First-principles data

r²SCAN on r²SCAN+rVV10 geometries predicts that a surface Mo atom (bonded to 10 Mo, and to B and Cl of the adsorbate; level with the adsorbate-free surface's top heavy atom; one of 2 alike) beside the adsorbed product of the step BCl3 → BCl2* + Cl* on pristine molybdenum (110) substrate (coverage 0.89 per nm²) (remark: the product may have lower forms) has a net Bader charge of the molybdenum atom in the ground state of 0.19 e, a Bader atomic charge q(Mo) in the core-hole final state, hole charge counted of -0.25 e and a max–min spread in initial-state Mo 3d5/2 chemical shifts among like atoms of 0.06 eV.